Computed values

## unsupported 8-cation-layer (011) slab cleaved from ferroelectric o-HfO2 (Pca21), polarization along c, HCl adsorbed on both sides, 3 per side per 37 Å² surface cell
LDA on r²SCAN+rVV10 geometries results
remark: not checked against measurements; includes the effect of the field from its faces' net charge; it may have no barrier to the lower form; only metastable
surface excess energy per unit area relative to the parent crystal and gaseous HCl at 0 K, averaged over both sides: -0.273 J m-2
energy with respect to the bulk monoclinic (P21/c) phase and isolated HCl at 0 K: -30.5 meV per cation

## nonpolar o-phase (Pbcn) ZrO2 (011) film with 3 layers of metal ions and vacuum on both sides, hkl relative to a 5.0 Å × 5.6 Å × 5.2 Å cell, unpassivated
r²SCAN on r²SCAN+rVV10 geometries results
remark: not checked against measurements; the Pbcn crystal isn't quite a minimum; the film left that phase as it relaxed, and what it became depends on the search
surface excess energy per unit area relative to the parent crystal, averaged over both sides: 1.422 J m-2
energy above the bulk monoclinic (P21/c) polymorph: 1263.1 meV per cation
absolute vacuum-level difference between the two surfaces: 0.00 eV

## a free-standing (111) film of 8 cation layers cut from polar orthorhombic (Pca21) Hf0.5Zr0.5O2, polar axis c, Hf and Zr in alternate planes, with 4 H2O taken up on each face per 45 Å² cell
r²SCAN+rVV10 results
remark: not checked against measurements; includes the effect of the field from its faces' net charge
surface excess energy per unit area relative to the parent crystal and gaseous H2O at 0 K, averaged over both sides: -0.082 J m-2
energy with respect to the bulk monoclinic (P21/c) phase and isolated H2O at 0 K: 24.1 meV per cation